## α-cristobalite SiO2(101) surface with 4.9 single silanols/nm², etch step (*O)3HfF + HCl(g) → (*O)2HfClF···*OH (HCl adding across the Hf-O back bond; Hf in place of the reacting Si atom), lateral cell size: 1.63 nm²
HSE06-D3(BJ)//r2SCAN+rVV10 results
remark: r2SCAN+rVV10 missed its lab check on barriers
transition-state energy (relative to the separated reactants): -0.17 eV
reverse barrier: 0.51 eV